Calculated properties

compound & symmetry & functional & CIELAB lightness L* & CIELAB a* & CIELAB b* (+ yellow, − blue) & chroma (C*_ab) \\
\hline
CoGaIrMn & F-43m, No. 216 & DFT-r2SCAN & 77 & -2 & 1 & 2 \\